Calculated properties

Within r2SCAN+rVV10, Mo(110)-supported Rh2 cluster (most stable configuration found, no reaction with the surface) (remark: this method missed its lab check) is found to have an energy released per atom when isolated adatoms aggregate into the cluster (positive if exothermic) of 0.03 eV, a reaction energy for cluster(N) → cluster(N−1) + isolated adatom, all adsorbed of 0.06 eV, an E/atom above the bulk metal of -0.23 eV and an average energy per atom needed to remove all atoms of the cluster from the surface to vacuum as free atoms of 6.02 eV.
an isolated system of one neutral fluorine atom and one neutral tantalum atom (lowest-lying state found, measured from the free-atom dissociation limit) was studied in scalar-relativistic r2SCAN (remark: not checked against measurements), where its E_int at R = 0.2 Å equals 10263.5 eV, its E_int at R = 0.25 Å equals 6285.5 eV, its E_int at R = 0.3 Å equals 4063.4 eV, its E_int at R = 0.35 Å equals 2696.9 eV, its E_int at R = 0.4 Å equals 1850.8 eV and its E_int at R = 0.45 Å equals 1311.6 eV.